Computed values

| Formula | Symmetry | Case | Theory | Remark | Result |
|---|---|---|---|---|---|
| Mo monomer at a close-packed step on V(110) | - | - | transition-state theory on RPBE with PBEsol's prefactor | the same calculation in r2SCAN+rVV10 missed its lab check on barriers; the adatom is metastable, as it's lower once it enters or rearranges the surface | rate constant k(25 °C) per path for hops along the step's lower edge 1.3e+08 s⁻¹; rate constant k(100 °C) per path for hops along the step's lower edge 9.1e+08 s⁻¹; rate constant k(250 °C) per path for hops along the step's lower edge 8.3e+09 s⁻¹; rate constant k(400 °C) per path for hops along the step's lower edge 2.9e+10 s⁻¹ |
| α-Al2O3 | R-3c | Ga on Al's site next to Si on Al's site, charge 0, spin 1/2, about C3 symmetry, nucleus: O with 1 Si at 1.81 Å and 2 Al at 1.83 to 1.88 Å, 2.36 Å from the atom with the most spin, mean of 3 alike | HSE06 | this charge is never the stable one | a_iso(¹⁷O) -45.7 MHz; anisotropic part b of the ¹⁷O hyperfine interaction (A∥ = a_iso + 2b) -5.03 MHz; quadrupolar coupling constant χ of oxygen-17 3.74 MHz; electric field gradient asymmetry parameter 0.85; net spin within the atom's Voronoi cell 0.038 electrons; s contribution to the site's PAW-sphere spin magnetisation 0.005 electrons |
| Si₄O₅N₂ glass | - | reaction Si-O + HCl → Si-Cl + H-O of one molecule with one Si-O bond, one representative site, d(Si–O) = 1.61 Å, ∠Si–O–Si = 167°, attacked Si bound to 2 O + 2 N, leaving O to 2 Si | rev-vdW-DF2 on r2SCAN+rVV10 geometries | the same calculation in r2SCAN+rVV10 missed its lab check on reaction energies; a learned potential made the glass | reaction energy relative to the gas-phase molecule and the pristine glass (negative = exothermic) 1.16 eV |
| Ru(chd)(CO)3 adsorbed on Ru(10-15) precovered with 5.9 O per nm² | - | 1.69 nm² cell, chd: 1,3-cyclohexadiene | rev-vdW-DF2 | this method missed its lab check on clean surfaces; a ligand is bound by another atom than usual; the layer rearranges into a higher form than its reference, and a lower one may exist; an adsorbed state may be short-lived; the search may have missed a lower arrangement of the layer | energy of adsorption (negative = exothermic) -2.53 eV |
| Si diffusion along the Σ5 (001) twist grain boundary in bcc Mo | - | - | r²SCAN | this method missed its lab check | segregation energy, E_seg, with respect to the most stable bulk site in Mo (negative for attraction) -0.97 eV |
| Pt₂Al₃ | P3̄m1 | isolated [0001] nanowire with a diameter of 0.81 nm, made, Al₁₀Pt₇ per period, 17 atoms in total | PBEsol + non-self-consistent spin-orbit coupling on rescaled r2SCAN geometries | - | Fermi-level DOS per atom 0.494 states/(eV atom) |
| a-InGaZnO (In:Ga:Zn = 1:3:2) | - | O atom (bonded to 2 Ga and 1 Zn; 3.93 Å from the defect) at an O vacancy holding one H (charge -1; as H on metal; the missing O was bonded to 2 Ga and 1 Zn; nearest metals Ga at 1.6 Å, Zn at 1.7 Å, Ga at 1.9 Å, Ga at 2.9 Å and Zn at 3.4 Å) | r²SCAN | such values missed their lab check; a learned potential made the glass; it may ionize in a larger cell; metals trap two of the electrons, and in HSE06 such forms are almost never as stable as charge +1; the sign means little, as η is near 1 | ¹⁷O QCC (C_Q) -4.55 MHz; quadrupolar asymmetry parameter ηQ 0.96 |
| HfO₂ | Pca2₁ | complex formed by a Sc-on-Hf substitution and an Al-on-Hf substitution, charge -1, spin 1/2, about C1 symmetry, nucleus: Sc with 7 O at 2.04 to 2.57 Å, part of the defect, 2.57 Å from the atom with the most spin | HSE06 | this charge is never the stable one; the electron may be partly the host's own | net spin within the atom's Voronoi cell -0.002 electrons; s contribution to the site's PAW-sphere spin magnetisation -0.001 electrons; d contribution to the site's PAW-sphere spin magnetisation -0.002 electrons |
| a-SiO₂-coated a-InGaZnO₄ | - | O atom (bonded to 1 O at 1.44 Å and 2 Ga at 1.93 to 2.11 Å; 4.2 Å from the defect's centre; 5.7 Å into the amorphous InGaZnO4 from the other interface) at interstitial O (charge 0; 6.2 Å into the amorphous InGaZnO4 from the interface) in a stack | r2SCAN ΔSCF on HSE06 geometries | atoms' shifts narrowly missed their lab check; one small model of the interface; includes a wider rearrangement of the stack; atoms move off their sites | core-level shift (CLS) of O 1s from its mean binding energy inside the pristine (defect-free) amorphous InGaZnO₄ 1.96 eV |
| HfZrO₄ | Pc | complex formed by a W-on-Hf substitution and a Sr-on-Hf substitution, polar orthorhombic phase, Hf and Zr in alternate (001) planes, charge -2, spin 1, about C1 symmetry, nucleus: Hf with 7 O at 2.04 to 2.25 Å, 3.49 Å from the atom with the most spin | HSE06 | hardly checked against measurements for such a metal; the isotropic part lacks core polarization | hafnium-177 hyperfine interaction tensor eigenvalue closest to zero 6.29 MHz; principal component of A(¹⁷⁷Hf) with the second-largest magnitude 6.59 MHz; ¹⁷⁷Hf principal hyperfine coupling constant (largest in magnitude) 7.49 MHz |
| CCCHCHCHCC on Rh(100) | - | - | rev-vdW-DF2 | this method missed its lab check | reaction energy of formation from gaseous CH₄ and gaseous H₂ 6.74 eV |
| TiC(211) surface | Fm3̄m | 15.9 Å slab, relaxed in a 1×1 cell, cleaved through a shared atomic plane, Ti-terminated face (opposite face C-terminated), Ti atom 1.69 Å below the topmost atom | r²SCAN | may depend on the slab's thickness; r2SCAN probably overstates the clean faces' magnetism; the clean faces are a reconstruction, which may need heat to form | z − z_bulk (z along the outward surface normal) -0.09 Å; magnitude of the lateral shift from the unrelaxed bulk position 0.06 Å; Bader charge 1.67 e; shortest Ti-C interatomic distance 2.042 Å; on-site magnetic moment m 0.18 Bohr magnetons |
| N vacancy near the interface of a Si₃N₄ layer on the polar faces of GaN | - | depth 1.4 Å in the GaN, Ga-polar (0001) face against Si₃N₄, interface 1 | HSE06 | one site in one model; a lower state of another sort isn't counted; this method missed its lab check | E(0/-1) − EV, with EV of GaN 3.20 eV |
| amorphous Ga-Zn-O with Ga:Zn = 2:1 | - | O atom (bonded to 2 Ga and 1 Zn at 1.85 to 2.00 Å), sample 3, generated by quenching, no defect introduced | HSE06 on r2SCAN geometries | such values missed their lab check; a learned potential made the glass | ¹⁷O QCC (C_Q) 5.37 MHz |
| reaction MoO2Cl2(g) + 9 SiH2I2(g) → MoSi2(s) + 2 SiI3OH(g) + 4 SiHI3(g) + SiCl2(g) + 6 H2(g) | - | - | r2SCAN+rVV10//rev-vdW-DF2 | this method missed its lab check, putting depositions too far uphill | ΔEel for the reaction -3.12 eV; Gibbs reaction energy at 200 °C, all gases at 1 bar each -4.28 eV; Gibbs reaction energy at 300 °C, all gases at 1 bar each -4.51 eV; Gibbs reaction energy at 400 °C, all gases at 1 bar each -4.77 eV |
| amorphous In-Ga-O with In:Ga = 1:1 | - | O atom (bonded to 3 In and 1 Ga; 3.23 Å from the defect) at an O vacancy holding one H (charge +1; as H on metal; the missing O was bonded to 2 In and 2 Ga; nearest metals Ga at 1.6 Å, In at 2.2 Å, In at 2.3 Å, Ga at 2.6 Å and Ga at 3.6 Å) | LAK on r2SCAN geometries | such values missed their lab check; a learned potential made the glass | ¹⁷O QCC (C_Q) -2.46 MHz |
| a-InGaZnO₄ surface at a coverage of 6.9 OH/nm² | - | band of the Ga-O stretch of OH bonded to Ga (one mode per cell) at the reacting site before the step O-H* + SiH3(NiPr2) → O-SiH3* + HNiPr2, slab model with a cell area of 1.2 nm² | r2SCAN+rVV10 | one small patch, and a learned potential made the glass | mean internuclear distance r of the bonds taking part in the stretch 1.789 Å; longitudinal Cartesian force constant between the bonded atoms 19.9 eV/Å² |
| 3C-SiC | F-43m | Ge on Si's site next to a vacancy of Si, in the lowest form on its migration path | HSE06 | a rival form or path lies close; not checked against measurements | charge-state -1 relaxation volume, Fermi level pinned to the valence band edge 5.5 Å³; relaxation volume ΔV_rel of the -1 charge state, Fermi energy at the conduction band edge 5.9 Å³ |
| Al(CH₃)I₂* → Al(CH₃)I* + I* step on a θ-CuAl₂(101) slab with mixed Al/Cu termination | - | - | optB88-vdW//rev-vdW-DF2 | this method puts whole depositions too far uphill | ΔrE for separately adsorbed species -0.12 eV |
| amorphous In-Ga-O with In:Ga = 1:2 | - | O atom (neighbours Ga at 1.89 Å (which has 5 O), In at 2.11 Å (5 O), In at 2.14 Å (5 O), In at 2.36 Å (6 O)), quenched, defect-free, sample ID 4, 1 eV broadening applied, energy calibrant: measured ZnO peak | r2SCAN with a full core hole | such values missed their lab check; a learned potential made the glass | O K-edge absorption onset at a cross section of 0.25 Mb 531.84 eV; E_centroid (O K-edge XAS, 528–548 eV) 538.78 eV; X-ray absorption peak energy Ep (O K edge, 1st of 3 peaks) 533.3 eV; hν at the 2nd of 3 O K-edge absorption maxima 540.7 eV; E_peak (O K-edge absorption, peak 3 of 3) 545.0 eV |
| GaAs | - | complex formed by a Zn-on-Ga substitution and a N-on-As substitution, charge -1, atom: Zn with 1 N at 2.12 Å and 3 As at 2.51 Å, part of the defect | r2SCAN ΔSCF | such values missed their lab check, which had only other elements; one k-point can split like atoms by about 0.3 eV | Zn 2p core-level binding energy shift relative to substitutional Zn on the Ga site in charge state -1 0.20 eV; initial-state term of ΔEB(Zn 2p) (reference: Zn on the Ga site, defect charge -1) -0.08 eV; final-state contribution to the Zn 2p core-level shift relative to Zn on the Ga site in charge state -1 0.28 eV |
| decomposition of Ni(CO)₄* to Ni(CO)₃* + CO* on the (110) face of NiAl terminated by both aluminum and nickel and carrying 12.8 Al adatoms per square nanometer | - | periodic surface cell of 0.94 square nanometres | RPBE//rev-vdW-DF2 | the surface itself rearranges; the saddle has no imaginary mode on a rigid slab | reverse Ea relative to isolated adsorbed products 1.24 eV |
| a-InGaZnO (In:Ga:Zn = 2:2:1) | - | hydroxyl's O at interstitial H (charge +1) | r²SCAN | such values missed their lab check; a learned potential made the glass; some sites include a lasting rearrangement of the glass | unsigned ¹⁷O QCC (C_Q), avg. of 33 sites 5.52 MHz; smallest absolute ¹⁷O quadrupole coupling constant C_Q among 33 sites 2.76 MHz; maximum absolute nuclear quadrupole coupling constant C_Q of oxygen-17 among 33 sites 7.32 MHz; site-to-site variation in the absolute ¹⁷O quadrupole coupling constant C_Q (1σ, 33 sites) 0.94 MHz |
| wurtzite AlN with 8.33% Li and 8.33% Ta on the cation sublattice | - | fully relaxed, single Al₄₀Li₄Ta₄N₄₈ SQS | HSE06 on r2SCAN+rVV10 geometries | this method missed its lab check | theoretical band-gap energy (counting any defect levels) 1.87 eV |